When vanadium at the Ru position in Ru2Al3 (I4/mmm, tetragonal) (1-in-10 replacement) is calculated with r2SCAN, the substitution energy is 1.4 eV.
When a sheet of NiCO5 (P1) (2 layers) is calculated with rVV10 (remark: doubtful: the run may have ended in a false, metastable or unconverged electronic or spin state), the ionization energy is 6.3 eV.
When Zn at the Cu position in GdAuCu4 (F-43m, cubic) (1-in-16 replacement) is calculated with OFR2 (remark: doubtful: it includes the strain energy of another functional's geometry), the substitution energy is -0.2 eV.
We ran r2SCAN+SOC on SrY2S3 (P-3m1, trigonal) and found that its density of states within about 0.4 eV of the Fermi energy is 0.303 states/eV per atom.
We ran PBEsol on the (010) face of Rb2CaBr4 (C2/m, monoclinic) (10.8 Å thick film) and found that its surface energy per unit area is 0.3 J m-2.
We ran r2SCAN+SOC on Ta substituting for Nb (site 1 of 5) in Nb14MoRh (P4/mmm) (1 in 28) and found that its density of states within about 0.4 eV of the Fermi energy is 1.017 states/eV per atom.
When Cu2MoCl6 (R-3) is calculated with LDA (remark: doubtful: it includes the strain energy of another functional's geometry), the heat of formation is -0.9 eV per atom.
We ran HSE06 on a (110) film of TiRu2Ge (about 8 Å thick, with Sn for the outermost Ge) and found that its density of states within about 0.2 eV of the Fermi energy is 0.318 states/eV per atom.
When the (100) face of CaIrB (C2/m, monoclinic) (10.5 Å thick film) is calculated with r2SCAN, the density of states within about 0.2 eV of the Fermi energy is 0.302 states/eV per atom.
We ran r2SCAN on CaYO4 (Cm, monoclinic) and found that its density of states within about 0.2 eV of the Fermi energy is 0.879 states/eV per atom.
We ran r2SCAN+D3(BJ) on the (110) face of Ba2Pt3 (Cmce, orthorhombic) (9.7 Å thick film) and found that its surface energy per unit area is 1.2 J m-2.
When Cd3Zn13Au2Se12Te6 (Cm, monoclinic) (pair in the middle configuration) is calculated with r2SCAN, the unit-cell parameter a is 15.44 angstrom, the length of lattice vector b is 12.50 angstrom, the cell length c is 10.01 angstrom and the closest separation of the Au atom pair is 5.088 angstrom.
When Ba2Mg2BiAsH2 (P21/m, monoclinic) is calculated with r2SCAN, the arithmetic mean of the Voigt and Reuss shear moduli is 23.71 GPa, the E_VRH is 57.86 GPa, the Poisson's ratio νH in the Hill approximation is 0.220, the longitudinal wave velocity of the polycrystalline aggregate is 3.611 km/s, the polycrystalline shear wave velocity is 2.163 km/s and the Debye temperature ΘD from the average sound velocity is 243.8 K.
We ran PBEsol on HfZrBi (I4mm, tetragonal) and found that its density of states within about 0.2 eV of the Fermi energy is 0.897 states/eV per atom, its mean carrier speed at the Fermi energy is 3.007 10⁵ m/s, its arithmetic mean of the Voigt and Reuss shear moduli is 57.04 GPa, its E_VRH is 145.7 GPa, its elastic stiffness c11 is 160.7 GPa and its elastic stiffness c12 is 102.8 GPa.
When Ga substituting for Si (next to 6 Ti) in WTi5C4Si2 (P3m1) (1 in 8) is calculated with HSE06, the density of states within about 0.4 eV of the Fermi energy is 0.230 states/eV per atom.
We ran r2SCAN+D3(BJ) on an ultrathin sheet of In8Te2Se3S3 (Cm, monoclinic) (1-layer-thick film) and found that its hole effective mass (harmonic mean over directions) is 0.277 m0.